PBEsol on rescaled r²SCAN geometries run on Hf (P63/mmc), interstitial O, under 1 bar of O2, if no compound forms (remark: the same calculation in r2SCAN missed its lab check on heats of solution; beyond the dilute limit, so only a formal value) finished: log10 of the equilibrium concentration of dissolved O in atoms per host atom at 100 °C = 72.0, log10 of the equilibrium concentration of dissolved O in atoms per host atom at 400 °C = 37.9, log10 of the equilibrium concentration of dissolved O in atoms per host atom at 800 °C = 22.1
PBEsol on rescaled r²SCAN geometries run on wolfram (Pm-3n, #223), O(i) defect, under 1 bar of O2, if no compound forms (remark: the same calculation in r2SCAN missed its lab check on heats of solution; beyond the dilute limit, so only a formal value) finished: log10 of the equilibrium concentration of dissolved O in atoms per host atom at 100 °C = 2.6, log10 of the equilibrium concentration of dissolved O in atoms per host atom at 400 °C = -0.8
PBEsol on rescaled r²SCAN geometries run on Mo (Im-3m), interstitial O, under 1 bar each of H2O and H2, if no compound forms (remark: the same calculation in r2SCAN missed its lab check on heats of solution) finished: log10 of the equilibrium concentration of dissolved O in atoms per host atom at 100 °C = -30.4, log10 of the equilibrium concentration of dissolved O in atoms per host atom at 400 °C = -17.1, log10 of the equilibrium concentration of dissolved O in atoms per host atom at 800 °C = -10.7
PBEsol on rescaled r²SCAN geometries run on trimolybdenum silicide (Pm-3n, #223), O(i) defect, under 1 bar of O2, if no compound forms (remark: not checked against measurements) finished: log10 of the equilibrium concentration of dissolved O in atoms per host atom at 100 °C = -12.2, log10 of the equilibrium concentration of dissolved O in atoms per host atom at 400 °C = -8.7, log10 of the equilibrium concentration of dissolved O in atoms per host atom at 800 °C = -7.0